Calculated properties

r2SCAN+rVV10 with HSE06 band edges gives K on Na's site in K6Na3GaSb4 in P63/mmc an unpaired electron count at charge +1 of 1 and an unpaired electron count at charge 0 of 0.00.